With r2SCAN+rVV10, we obtain for Te0.77Ga0.23 glass (remark: a learned potential made the glass; this method failed its lab check; its conductivities tend to be low) a thermal conductivity at room temperature from Allen-Feldman theory of 0.121 W/(m·K) and a thermal diffusivity at room temperature of 0.105 mm²/s.
Calculations on zirconium oxynitride glass (ZrO0.898N0.735) with r2SCAN+rVV10 (remark: a learned potential made the glass; this method failed its lab check; its conductivities tend to be low) yield a thermal conductivity at room temperature from Allen-Feldman theory of 1.04 W/(m·K) and a thermal diffusivity at room temperature of 0.430 mm²/s.
With r2SCAN+rVV10, we obtain for Hf0.45Si0.28Mg0.18Ti0.09Ox glass (remark: a learned potential made the glass; this method failed its lab check; its conductivities tend to be low) a thermal conductivity at room temperature from Allen-Feldman theory of 0.765 W/(m·K) and a thermal diffusivity at room temperature of 0.323 mm²/s.
With r2SCAN+rVV10, we obtain for Ga0.29Ge0.29In0.29Zn0.13Ox glass (remark: a learned potential made the glass; this method failed its lab check; its conductivities tend to be low) a thermal conductivity at room temperature from Allen-Feldman theory of 0.706 W/(m·K) and a thermal diffusivity at room temperature of 0.291 mm²/s.
With r2SCAN+rVV10, we obtain for Se0.76Ge0.18Sb0.06 glass (remark: a learned potential made the glass; this method failed its lab check; its conductivities tend to be low) a thermal conductivity at room temperature from Allen-Feldman theory of 0.139 W/(m·K) and a thermal diffusivity at room temperature of 0.108 mm²/s.
With r2SCAN+rVV10, we obtain for Si0.47Al0.25Zn0.16La0.12Ox glass (remark: a learned potential made the glass; this method failed its lab check; its conductivities tend to be low) a thermal conductivity at room temperature from Allen-Feldman theory of 0.770 W/(m·K) and a thermal diffusivity at room temperature of 0.380 mm²/s.
Calculations on amorphous In64Sn18Zn13Si5 oxide with r2SCAN+rVV10 (remark: a learned potential made the glass; this method failed its lab check; its conductivities tend to be low) yield a thermal conductivity at room temperature from Allen-Feldman theory of 0.770 W/(m·K) and a thermal diffusivity at room temperature of 0.309 mm²/s.
With r2SCAN+rVV10, we obtain for In0.57Zn0.29Al0.14Ox glass (remark: a learned potential made the glass; this method failed its lab check; its conductivities tend to be low) a thermal conductivity at room temperature from Allen-Feldman theory of 0.785 W/(m·K) and a thermal diffusivity at room temperature of 0.306 mm²/s.
With r2SCAN+rVV10, we obtain for amorphous As13Se87 (remark: a learned potential made the glass; this method failed its lab check; its conductivities tend to be low) a thermal conductivity at room temperature from Allen-Feldman theory of 0.139 W/(m·K) and a thermal diffusivity at room temperature of 0.107 mm²/s.
Calculations on an amorphous solid of 27.4% PbO, 3.9% Bi2O3, 68.7% SiO2 by moles with r2SCAN+rVV10 (remark: a learned potential made the glass; this method failed its lab check; its conductivities tend to be low) yield a thermal conductivity at room temperature from Allen-Feldman theory of 0.520 W/(m·K) and a thermal diffusivity at room temperature of 0.295 mm²/s.
With r2SCAN+rVV10, we obtain for hafnium aluminum lanthanum oxynitride glass (Hf0.76Al0.18La0.06O1.276N0.403) (remark: a learned potential made the glass; this method failed its lab check; its conductivities tend to be low) a thermal conductivity at room temperature from Allen-Feldman theory of 0.782 W/(m·K) and a thermal diffusivity at room temperature of 0.320 mm²/s.
Calculations on amorphous Si30Ge12Te58 with r2SCAN+rVV10 (remark: a learned potential made the glass; this method failed its lab check; its conductivities tend to be low) yield a thermal conductivity at room temperature from Allen-Feldman theory of 0.127 W/(m·K) and a thermal diffusivity at room temperature of 0.112 mm²/s.